Calculated properties

chromium platinum telluride (CrPtTe2) [P-3m1], (11-20) surface plane, 4.2 Å film by WC (remark: doubtful) => electron spin polarization in an energy window around EF 14.24 %
lithium ruthenium antimonide (Li2RuSb2) [Cmcm], (010) surface plane, 21.0 Å film by DFT (LDA) => work function Φ 3.89 eV
InPN2 [P3m1], freestanding sheet, 1 layer by PBE+D3(BJ) => density of states N(E) averaged over approximately EF ± 0.2 eV 0.217 states/eV per atom
CuAu-type NaBi, Cd_Bi defect, 1 in 16 by DFT (PBEsol) => a-axis lattice constant 3.372 angstrom, unit-cell edge length c 4.854 angstrom, average bond length at the dopant site (12 nearest neighbors) 3.370 angstrom, relative change in volume per atom -0.588 %
Si5C [I-4m2], Vac_Si[0] defect (site 1 of 3), 30-atom cell, Si-rich by DFT (LDA) (remark: doubtful: it includes the strain energy of another functional's geometry) => ΔEf 1.10 eV
Cd2Zn3S3Te2 [R3m], Sb substituting for Te (site 2 of 2), 1 in 8 by r²SCAN+D3(BJ)-ATM => substitutional energy 1.52 eV
TiBiRu2O6 [R3] by PW91 => highest spin magnetic moment among all atomic sites 0.445 μB
ordered Ba0.2Sr0.8O (010) [Immm], 7.8 Å film by DFT (PBEsol) => E_vac − E_VBM 3.39 eV
Co2NiSi6 [P-3m1], In substituting for Si (next to 1 Co and 3 Ni), 16.7% In by DFT (PBEsol) => a-axis lattice constant 3.786 angstrom, unit-cell edge length c 10.01 angstrom, average bond length at the dopant site (4 nearest neighbors) 2.578 angstrom, relative change in volume per atom 9.610 %
hexagonal antiperovskite NaBa3N by vdW-DF-cx => density of states N(E) averaged over approximately EF ± 0.2 eV 0.703 states/eV per atom
SrH2 (strontium hydride), (111)-cut slab, about 10 Å thick by WC => calculated min. direct gap 2.809 eV
hafnium zirconium titanium oxide (HfZrTi2O8) [I-4m2] by DFT (PBE) => V/N 12.4 Å³/atom
lead cadmium telluride (PbCdTe2) [R-3m], (11-20) surface plane, 11.2 Å film by r²SCAN+rVV10 => E_vac − E_VBM 4.76 eV
L10 NiPt (110) [P4/mmm], 7.6 Å film by DFT (PBEsol) => mean nearest-neighbour distance 2.557 angstrom, geometric slab thickness excluding atomic radii 5.622 angstrom, closest atom–atom distance 2.541 angstrom
NiAs-type SnCu (10-10), 14.3 Å film by DFT (PBEsol) => mean nearest-neighbour distance 2.561 angstrom, geometric slab thickness excluding atomic radii 12.68 angstrom, closest atom–atom distance 2.462 angstrom
tin magnesium oxide (Sn3MgO4) [Amm2], freestanding sheet, 1 layer by PBE+D3(BJ) (remark: doubtful) => E_vac − E_VBM 4.71 eV